Q: What does rev-vdW-DF2 give for an ordered monolayer of the carboxylic acid C11H5F17O2 (R-COOH → RCOO* + ½ H2, R = 1H,1H,2H,2H-perfluorodecyl) on bare Ni(111) (2.4 molecules per nm², 1 per cell) (remark: not checked against measurements; uncertain by about 0.2 μB)?
A: The change in spin moment of the ferromagnetic slab upon adsorption is 0.2 μB per molecule.